amorphous InGaZnO4, Ga atom (bonded to 4 O; 2.86 Å from the defect) at interstitial H (charge +1; as a hydroxyl; nearest metals Ga at 2.5 Å, Ga at 2.6 Å, In at 2.6 Å, Ga at 2.9 Å and Zn at 3.1 Å); r²SCAN (remark: such values missed their lab check; a learned potential made the glass); quadrupole coupling C_Q of ⁷¹Ga: -10.8 MHz; field-gradient asymmetry η: 0.59